Crystal	Space group	Case	Functional	Wavenumber of the lowest-lying optical phonon at the Brillouin zone centre (negative if imaginary) [cm⁻¹]
TiMoN$_2$	P$\bar{3}$m1, no. 164	at a pressure of 10 GPa	MACE-MPA-0 (machine-learned potential)	184.3
Ca2Y2CP2	P-6m2	-	PET-MAD-S 1.6 (machine-learned potential)	68.72
Na$_2$Ta$_2$P$_3$Cl$_3$	Amm2, no. 38	-	PET-OMat-S (machine-learned potential)	-90.09
aluminum nitride	-	uniaxial strain ε = -1% along [0001]	MEAM (force field)	203.5